r2SCAN meta-GGA gives Al$_{2}$Ho$_{3}$ [P4$_{2}$/mnm] an atomic volume of 25.2 A^3/atom.
r2SCAN meta-GGA predicts that the 193Ir Mössbauer spectrum of TiFeCo2Ir2Al2 [P-4m2] has a δ$_{IS}$ (Ir, rel. to Ir metal) of 1.08 mm/s.